Computed values

Formula & Symmetry & Theory & Result \\
\hline
CeSiI & P-3m1, #164 & r2SCAN+rVV10 & mean Bader charge (Ce) 1.47 e; mean Bader charge (Si) -0.83 e; mean Bader charge (I) -0.65 e \\
BaAu10In & Pmmm & r²SCAN & volume 21 Å³ per atom \\
Pd4Ag3 & I4/mmm, #139 & r²SCAN & absorption of a small sphere in water (400 to 700 nm) 21 μm²/μm³; absorption of a small sphere in water (700 to 1350 nm) 4.8 μm²/μm³ \\
BiInSnBr6 & P-31c, #163 & HSE06 & theoretical least direct gap 2.05 eV; theoretical band gap with spin-orbit coupling 1.23 eV; theoretical least direct gap with spin-orbit coupling 1.23 eV \\
CuSO4 & P2_1/m, #11 & r2SCAN+rVV10 & bulk modulus 28 GPa \\
Ca3ZnIn2 & Cmmm & r²SCAN & permittivity at 633 nm (ε1) -6.4; permittivity at 633 nm (ε2) 13 \\
Ca3LaIr2 & C2/m, #12 & r²SCAN & interband ε2 (0.5 eV) 52; interband ε2 (0.75 eV) 43; interband ε2 (1 eV) 31; interband ε2 (1.25 eV) 23; interband ε2 (1.5 eV) 19; interband ε2 (2 eV) 15 \\
C16H14Cl2N2O2 & P-1, #2 & r2SCAN+rVV10 & elastic constant (C24) -2.6 GPa; elastic constant (C25) 0.1 GPa; elastic constant (C26) -7.1 GPa; elastic constant (C34) -2.5 GPa; elastic constant (C35) 8.3 GPa; elastic constant (C36) -2.0 GPa \\